Computed values

According to DFT-PBE, a (110) slab of Au2RbK [Fm-3m] (14.5 Å thick film) has a surface energy of 0.16 J/m2.
According to PET-OMat-S (machine-learned potential), a (100) slab of MnNaP [P4/nmm] (7.5 Å thick film) has a surface energy of 0.94 J/m2.